DFT results

## erbium-doped wurtzite GaN (50% of cation sites), relaxed lattice parameters and positions (zero stress), one Ga24Er24N48 SQS, no configurational averaging
GGA-PBEsol results
remark: the same calculation in r2SCAN+rVV10 missed its lab check
basal-plane high-frequency permittivity ε_∞,11, 3 ∥ c: 6.59
ion-clamped dielectric constant parallel to c: 6.81